Computed values

Crystal	Space group	Method	Energy relative to the R3 order [meV/atom]
rhombohedral GaAl3O6	R32	DFT (PBEsol)	6.807